According to HSE06 hybrid DFT, interstitial Mn in α-Al2O3 (space group R-3c) (charge +3, 2 unpaired electrons) has a distance from Mn to O (the 6 nearest O) of 1.90 Å, a stretching force constant between Mn and O (the 6 nearest O) of 11.2 eV/Å², a distance from Mn to Al (the 2 nearest Al) of 2.27 Å and a stretching force constant between Mn and Al (the 2 nearest Al) of 10.6 eV/Å².
At the HSE06 on r2SCAN geometries level, an In atom (bonded to 5 O; 3.02 Å from the defect) at interstitial H (charge +1; as a hydroxyl; nearest metals Zn at 2.4 Å, In at 2.6 Å, In at 2.7 Å, Zn at 2.9 Å and Zn at 3.0 Å) in amorphous mixed oxide of indium, gallium and zinc in the atomic proportions 1:1:2 (remark: such values missed their lab check, which had only other elements; a learned potential made the glass) shows a quadrupole coupling C_Q of ¹¹⁵In of 226 MHz.
According to ωB97M-V//ωB97X-D3(BJ), the gas-phase dissociative electron attachment e⁻ + Cr(CO)5(SMe2) → Cr(CO)4(SMe2)⁻ + CO (remark: not checked against measurements) has a thermochemical threshold energy at 0 K of 0.30 eV.
According to r2SCAN+rVV10, the reaction H(g) + Cl* → HCl(g) (abstraction by a radical) at a surface C atom on diamond(001)-2×1 with H on all other surface sites (a neighbouring C bears H, 1.01 nm² cell) has a H-Cl distance at the transition state (a bond that the reaction forms) of 1.82 Å, a C-Cl distance at the transition state (a bond that the reaction breaks) of 1.92 Å and a lower bound on the transition state's imaginary frequency of 433 cm-1.
According to transition-state theory with Eckart tunneling on ωB97M-V//ωB97X-D3(BJ), the protolytic elimination of HCl from GeCl3OCH3 + CH3OH to form GeCl2(OCH3)2 in the gas phase (remark: this method missed its lab check on rates) has a log10 of the rate constant in cm³ molecule⁻¹ s⁻¹ (100 °C, high-pressure limit) of -23.6, a log10 of the rate constant in cm³ molecule⁻¹ s⁻¹ (200 °C, high-pressure limit) of -21.8, a log10 of the rate constant in cm³ molecule⁻¹ s⁻¹ (300 °C, high-pressure limit) of -20.6 and a log10 of the rate constant in cm³ molecule⁻¹ s⁻¹ (400 °C, high-pressure limit) of -19.7.
According to rev-vdW-DF2, a parallel bilayer of CdI2-type ZnBr2 on SnSe2 sliding from AbC AbC to AbC BcA stacking (sites lettered from the bottom, anions in capitals, strained to a common lattice) (remark: not checked against measurements; sensitive to the choice of valence shells) has an interlayer binding energy (in AbC AbC stacking) of 14.79 meV/Å², a sliding barrier (out of AbC AbC stacking) of 17.36 meV per unit cell, a sliding barrier per area (out of AbC AbC stacking) of 1.389 meV/Å², a sliding barrier (out of AbC BcA stacking) of 8.59 meV per unit cell and a peak interlayer shear stress (out of AbC AbC stacking) of 285 MPa.
According to HISS, extra O atom at an interstitial site near the amorphous ZrO2/amorphous Al2O3 interface (5.3 Å into the amorphous ZrO2 from interface 1, bonded to 3 Zr at charge +2, bonded to 3 Zr at charge -2) (remark: one site in one model; not converged with the cell's size; its depth differs with its charge; the same calculation in HSE06 missed its lab check) has an effective correlation energy U (charge -1) of -1.36 eV.
At the HISS level, extra Cl atom at an interstitial site near the amorphous HfO2/amorphous In3GaZn2O8 interface (0.3 Å into the amorphous In3GaZn2O8 from interface 2, bonded to 1 O + 1 Zn at charge +1, bonded to 2 Hf + 1 Zn at charge -1, Fermi level at the VBM of amorphous In3GaZn2O8, against Cl2 molecules) (remark: one site in one model; includes a wider rearrangement of the stack; not converged with the cell's size; not checked against measurements) shows a formation energy (charge +1) of 0.24 eV and a formation energy (charge 0) of 2.99 eV.